[PBEsol] HfTi4C2N3 (R3m), Sn substitutional on Ti (Sn_Ti) (site 3 of 4), 1-in-16 replacement: D(E) averaged from about 0.4 eV below to about 0.4 eV above E_F = 0.327 states/eV per atom
[r²SCAN] Ba2Pd4CuSn3 (P-4m2), Sr substitutional on Ba (Sr_Ba), 1-in-8 replacement: D(E) averaged from about 0.4 eV below to about 0.4 eV above E_F = 0.536 states/eV per atom
[r²SCAN] VMo2 (Cmcm), neutral vacant vanadium site (Va_V), 36 atoms/cell: D(E) averaged from about 0.4 eV below to about 0.4 eV above E_F = 0.660 states/eV per atom
[LDA] δ-Pd2Al3, Ca substitutional on Pd (Ca_Pd), 1-in-18 replacement: D(E) averaged from about 0.4 eV below to about 0.4 eV above E_F = 0.257 states/eV per atom
[BEEF-vdW] USbBi (P4/nmm), neutral vacant Bi site (Va_Bi), 24 atoms/cell: D(E) averaged from about 0.4 eV below to about 0.4 eV above E_F = 1.900 states/eV per atom, total magnetization of the cell = 0.005 μ_B, largest atomic spin magnetic moment = 2.247 μ_B
[r2SCAN+SOC] Ba2Zn3Ga4Sn (P-4m2): D(E) averaged from about 0.4 eV below to about 0.4 eV above E_F = 0.339 states/eV per atom
[r2SCAN+rVV10] BaPtSi3 (I4mm), neutral antisite Pt on the Si sublattice (Pt_Si) (5-fold site), 25 atoms/cell: D(E) averaged from about 0.4 eV below to about 0.4 eV above E_F = 0.301 states/eV per atom
[r2SCAN+D3(BJ)-ATM] Zr2Ti4NbN7 (R-3m), O substitutional on N (O_N) (site 2 of 4), 14.3% O substitution: D(E) averaged from about 0.4 eV below to about 0.4 eV above E_F = 0.422 states/eV per atom
[LDA] Cu3Sn (P6_3/mmc), Sb substitutional on Cu (Sb_Cu), 1-in-18 replacement: D(E) averaged from about 0.4 eV below to about 0.4 eV above E_F = 0.286 states/eV per atom
[PBEsol] Cu3AsS4 (I-42m), Li substitutional on As (Li_As), 1-in-4 replacement: D(E) averaged from about 0.4 eV below to about 0.4 eV above E_F = 0.484 states/eV per atom
[HSE06] MnFe2CoNi6 (P2_1/m): D(E) averaged from about 0.4 eV below to about 0.4 eV above E_F = 0.221 states/eV per atom, near-E_F spin polarization = -11.93 %, largest atomic spin magnetic moment = 3.912 μ_B
[HSE06] Sr4Mg3Al (P4/mmm), neutral vacant Mg site (Va_Mg) (14-fold site), 32 atoms/cell: D(E) averaged from about 0.4 eV below to about 0.4 eV above E_F = 0.674 states/eV per atom
[revTPSS] Ta4BP (I422): D(E) averaged from about 0.4 eV below to about 0.4 eV above E_F = 0.468 states/eV per atom
[PBEsol] Sc10In3Sb3 (P-62m), Hf substituting for Sc (next to 3 In, 3 Sb and 2 Sc), 1 in 20: D(E) averaged from about 0.4 eV below to about 0.4 eV above E_F = 0.860 states/eV per atom
[rev-vdW-DF2] SrCa2YSe4 (P2/m): D(E) averaged from about 0.4 eV below to about 0.4 eV above E_F = 0.270 states/eV per atom
[HSE06] FePd2Cu (P4/mmm): D(E) averaged from about 0.4 eV below to about 0.4 eV above E_F = 0.331 states/eV per atom, near-E_F spin polarization = -46.49 %, largest atomic spin magnetic moment = 3.534 μ_B
[SOGGA] PtPd4Bi (C2/m): D(E) averaged from about 0.4 eV below to about 0.4 eV above E_F = 0.820 states/eV per atom
[HISS] IrCoZn6 (Pmm2), neutral vacant Zn site (Va_Zn) (site 2 of 4), 32 atoms/cell: D(E) averaged from about 0.4 eV below to about 0.4 eV above E_F = 0.294 states/eV per atom
[r2SCAN+SOC] YRhAu2 (P4/mmm), neutral antisite Rh on the Au sublattice (Rh_Au), 32 atoms/cell (remark: doubtful): D(E) averaged from about 0.4 eV below to about 0.4 eV above E_F = 0.275 states/eV per atom
[r²SCAN] C15 TaV2, Au substitutional on vanadium (Au_V), 1-in-16 replacement: D(E) averaged from about 0.4 eV below to about 0.4 eV above E_F = 0.688 states/eV per atom
[r²SCAN] La3Rh2CuIn3 (P31m), neutral antisite In on the La sublattice (In_La), 27 atoms/cell: D(E) averaged from about 0.4 eV below to about 0.4 eV above E_F = 0.589 states/eV per atom
[r²SCAN] Mo4Ni3 (P6/mmm), Cu substituting for Ni, 8.33% Cu: D(E) averaged from about 0.4 eV below to about 0.4 eV above E_F = 1.067 states/eV per atom
[r²SCAN] In6GaN2As5 (Cm), Ti substitutional on In (Ti_In) (site 2 of 6), 1-in-18 replacement: D(E) averaged from about 0.4 eV below to about 0.4 eV above E_F = 0.129 states/eV per atom, near-E_F spin polarization = 20.76 %, total magnetization of the cell = 0.255 μ_B, largest atomic spin magnetic moment = 0.225 μ_B
[BEEF-vdW] WTiC2 (P31m), Nb substituting for Ti (3-fold site), 1 in 9: D(E) averaged from about 0.4 eV below to about 0.4 eV above E_F = 0.466 states/eV per atom